Computed values

At the r2SCAN+rVV10 level, HfCp(NMe2)3 adsorbed on bare AlN(10-10) (coverage 0.59 per nm², intact) (remark: partly dissociated, with a bond stretched by over 18%; at best metastable, as a reacted form is lower in r2SCAN+rVV10) shows a Bader charge on the adsorbate (net, positive for electron loss) of -0.45 e and a shift in the local vacuum level above the surface upon adsorption of -0.88 eV.
At the r2SCAN+rVV10 level, Co(CO)3(NO) adsorbed on hydroxylated α-Al2O3(0001), with 15.3 bridging OH per nm² (coverage 0.73 per nm², intact) shows a Bader charge on the adsorbate (net, positive for electron loss) of 0.01 e and a shift in the local vacuum level above the surface upon adsorption of 0.03 eV.
At the rev-vdW-DF2 level, Ru(PhEt)(chd) adsorbed on Ru(0001) precovered with 5.0 O per nm² (1.59 nm² cell, PhEt: ethylbenzene, chd: 1,3-cyclohexadiene) shows a Bader charge on the adsorbate (net) of 0.15 e, a ΔΦ_ads of -1.46 eV and a maximum harmonic vibrational wavenumber of the adsorbate of 3085 cm⁻¹.
According to r2SCAN+rVV10, GeH4 adsorbed on amorphous Si3N4 with 4.3 NH2 and 4.3 NH per nm² (coverage 0.86 per nm², intact) (remark: one small patch, and a learned potential made the glass; the surface is metastable, as it has a lower form) has a Bader charge on the adsorbate (net, positive for electron loss) of -0.01 e and a shift in the local vacuum level above the surface upon adsorption of 0.16 eV.
According to rev-vdW-DF2, Al(CH3)I on Mo(110) (remark: an adsorbate has partly split; a pose with a barely broken bond is lower; some starts fell apart, so it may be short-lived) has a Bader charge on the adsorbate (net) of 0.04 e, a work function shift on adsorption at 1 adsorbate per 1.12 nm² of -0.36 eV and a maximum harmonic vibrational wavenumber of the adsorbate of 3020 cm⁻¹.
At the r2SCAN+rVV10 level, AlCl3 adsorbed on hydroxylated monoclinic ZrO2(-111), with 4.5 bridging OH per nm² (coverage 0.75 per nm², intact) (remark: a bond of the surface opens) shows a Bader charge on the adsorbate (net, positive for electron loss) of 0.10 e and a shift in the local vacuum level above the surface upon adsorption of 1.15 eV.
At the rev-vdW-DF2 level, CH adsorbed on Si-terminated CoSi2(111) precovered with 13.5 Si per nm² (1.12 nm² cell) shows a Bader charge on the adsorbate (net) of -1.86 e, a ΔΦ_ads of -0.06 eV and a maximum harmonic vibrational wavenumber of the adsorbate of 2947 cm⁻¹.
At the rev-vdW-DF2 level, SiHCl on a NiSi(010) surface terminated by both Ni and Si atoms (indexed with b < a < c) shows a Bader charge on the adsorbate (net) of -0.14 e, a work function shift on adsorption at 1 adsorbate per 1.16 nm² of 0.17 eV and a maximum harmonic vibrational wavenumber of the adsorbate of 1520 cm⁻¹.
At the r2SCAN+rVV10 level, SiH2I2 adsorbed on α-quartz SiO2(0001) with 9.7 geminal silanols per nm² (coverage 0.70 per nm², intact) shows a Bader charge on the adsorbate (net, positive for electron loss) of 0.05 e and a shift in the local vacuum level above the surface upon adsorption of -0.10 eV.
At the rev-vdW-DF2 level, SiHCl2 adsorbed on Si-terminated PtSi(011) (axes b < a < c) precovered with 5.1 F per nm² (1.58 nm² cell) shows a Bader charge on the adsorbate (net) of 0.28 e, a ΔΦ_ads of 0.01 eV and a maximum harmonic vibrational wavenumber of the adsorbate of 2204 cm⁻¹.
According to r2SCAN+rVV10, CH4 on a Ge(100)-(2×1) slab whose dimer atoms each carry one H (coverage 0.78 per nm², intact) has a Bader charge on the adsorbate (net, positive for electron loss) of -0.02 e and a shift in the local vacuum level above the surface upon adsorption of -0.04 eV.
According to rev-vdW-DF2, COOH bound to the silicon-terminated (10-11) face of hexagonal-phase MoSi2 (remark: the surface itself rearranges) has a Bader charge on the adsorbate (net) of -0.85 e, a work function shift on adsorption at 1 adsorbate per 1.07 nm² of -0.06 eV and a maximum harmonic vibrational wavenumber of the adsorbate of 3512 cm⁻¹.
At the r2SCAN+rVV10 level, H2Se adsorbate on non-crystalline HfO2 with an areal density of 6.7 OH groups per nm² (coverage 0.84 per nm², intact) (remark: one small patch, and a learned potential made the glass) shows a Bader charge on the adsorbate (net, positive for electron loss) of 0.03 e and a shift in the local vacuum level above the surface upon adsorption of 0.01 eV.
According to r2SCAN+rVV10, HexSH adsorbed on Si(100)-(2×1), with one OH and one H on each dimer, and every OH on the same side of the row (coverage 0.85 per nm², intact) has a Bader charge on the adsorbate (net, positive for electron loss) of 0.04 e and a shift in the local vacuum level above the surface upon adsorption of -0.06 eV.
At the rev-vdW-DF2 level, IrO on O/Ir(111) at an O precoverage of 7.8 atoms/nm² (1.03 nm² cell) shows a Bader charge on the adsorbate (net) of 0.03 e, a ΔΦ_ads of 0.37 eV and a maximum harmonic vibrational wavenumber of the adsorbate of 934 cm⁻¹.
At the rev-vdW-DF2 level, CH2CH2OH on Rh(111) shows a Bader charge on the adsorbate (net) of -0.09 e, a work function shift on adsorption at 1 adsorbate per 1.01 nm² of -0.81 eV and a maximum harmonic vibrational wavenumber of the adsorbate of 3581 cm⁻¹.